First-principles data

When a Zn atom (bonded to 4 O; 2.51 Å from the defect) (the lower in coupling of 2 such) at interstitial H (charge -1; as a hydroxyl; nearest metals Zn at 2.5 Å, Zn at 2.5 Å, Zn at 2.6 Å, Zn at 2.6 Å and Zn at 3.1 Å) in amorphous Ga-Zn mixed oxide with a molar Ga-to-Zn ratio of 1:5 is calculated with r2SCAN meta-GGA (remark: such values missed their lab check; a learned potential made the glass; metals trap two of the electrons, and in HSE06 such forms are almost never as stable as charge +1; includes a lasting rearrangement of the glass), the quadrupole coupling C_Q of ⁶⁷Zn is -18.7 MHz and the field-gradient asymmetry η is 0.70.
We ran LAK on r2SCAN geometries on a Zn atom (bonded to 4 O; 3.93 Å from the defect) at an O vacancy holding two H (charge 0; as two H on metals; the missing O was bonded to 2 In and 1 Ga; nearest metals Ga at 1.9 Å, In at 2.3 Å, In at 2.3 Å, In at 3.5 Å and Zn at 4.0 Å) in amorphous InGaZnO4 of low density (4.75 g/cm³) (remark: such values missed their lab check; a learned potential made the glass) and found that its quadrupole coupling C_Q of ⁶⁷Zn is 28.3 MHz.
When a Zn atom (bonded to 4 O at 1.92 to 2.05 Å) in amorphous In-Ga-Zn-O (In:Ga:Zn = 1:3:6) (pristine, quenched model 2) is calculated with HSE06 on r2SCAN geometries (remark: such values missed their lab check; a learned potential made the glass), the quadrupole coupling C_Q of ⁶⁷Zn is 17.3 MHz.
We ran r2SCAN meta-GGA on a Zn atom (bonded to 4 O; 3.41 Å from the defect) at an O vacancy (charge +2; the missing O was bonded to 1 In and 2 Ga; nearest metals In at 1.8 Å, Ga at 2.1 Å, Ga at 2.9 Å, Zn at 3.2 Å and Ga at 3.3 Å) in amorphous In-Ga-Zn-O (In:Ga:Zn = 1:2:1) (remark: such values missed their lab check; a learned potential made the glass) and found that its quadrupole coupling C_Q of ⁶⁷Zn is 16.8 MHz and its field-gradient asymmetry η is 0.58.